compound, space group, system, method, electron affinity χ [eV]
ordered In0.6Ga0.4P0.8Sb0.2(010) surface, "Cm, no. 8", d_slab = 6.2 Å, r2SCAN+D3(BJ)-ATM, 4.59
LuHOSe(100) surface, "P21/m, no. 11", d_slab = 10.1 Å, HSE06, 2.40